formula, symmetry, system, functional, remark, result
HfRhGe, P31m, "neutral Rh-on-Hf antisite defect, calculated in a cell of 27 atoms", HSE06 hybrid DFT, -, mean density of states in a window of roughly ±0.4 eV centred on EF 0.382 states/eV per atom
Nb₅MoC₃N₃, P3m1, "neutral N vacancy (site 1 of 3), calculated in a cell of 48 atoms", DFT (PBEsol), -, mean density of states in a window of roughly ±0.4 eV centred on EF 0.384 states/eV per atom
Co₅NiAg₂, Cm, -, HSE03, -, mean density of states in a window of roughly ±0.4 eV centred on EF 0.359 states/eV per atom; electron spin polarization in an energy window around EF -42.29 %; maximum site-projected spin moment 2.152 μB
Ti₂Ru₃RhAl₂, Pmm2, -, OFR2, -, mean density of states in a window of roughly ±0.4 eV centred on EF 0.364 states/eV per atom
V₂Ru, P-3m1, "neutral vanadium vacancy (next to 5 Ru and 9 V), calculated in a cell of 36 atoms", DFT (PBEsol), "doubtful: the average over energy may be far from the value at the Fermi level itself, and can even change the other way", mean density of states in a window of roughly ±0.4 eV centred on EF 0.749 states/eV per atom
RhSn₂, I4/mcm, "Ga-on-Sn substitution, on 1 of 16 sublattice sites", DFT (PBEsol), -, mean density of states in a window of roughly ±0.4 eV centred on EF 0.392 states/eV per atom
CuInSn, R-3m, -, HSE06 hybrid DFT, -, mean density of states in a window of roughly ±0.4 eV centred on EF 0.325 states/eV per atom
AgCu2SbSe4, I-42m, "neutral Ag-on-Se antisite, 32-atom cell", HISS, -, mean density of states in a window of roughly ±0.4 eV centred on EF 0.187 states/eV per atom
L12 TiPd3, Pm-3m, "W substituting for Ti, 1 in 8", HSE12s, -, mean density of states in a window of roughly ±0.4 eV centred on EF 0.633 states/eV per atom
TiCu₃Zn₄, P4/mmm, "neutral Zn-on-Ti antisite defect, calculated in a cell of 32 atoms", SOGGA, -, mean density of states in a window of roughly ±0.4 eV centred on EF 0.428 states/eV per atom
NbW₄S₁₀, Cm, -, r2SCAN meta-GGA, -, mean density of states in a window of roughly ±0.4 eV centred on EF 0.222 states/eV per atom
Ba₂Au₄AgZn₃, C222, -, DFT (PBEsol), -, mean density of states in a window of roughly ±0.4 eV centred on EF 0.412 states/eV per atom